First-principles data

GdScO3 [Pnma] by PBE → maximum local magnetic moment 6.79 Bohr magnetons, μ0M 0.00 T, lowest energy among non-FM spin configurations, referenced to FM -3 meV per magnetic atom
rock-salt SrSe [No. 225] by a fit to the RPA's screening (on r2SCAN's bands) → screening parameter μ 1.20 Å⁻¹
Al4 Co1 Li1 Nb1 [No. 123], spin-unpolarized by r2SCAN → atomic volume 15.1 Å3/atom
Na2 Ni1 O2 [No. 36] by r2SCAN → enthalpy of formation -1.39 eV per atom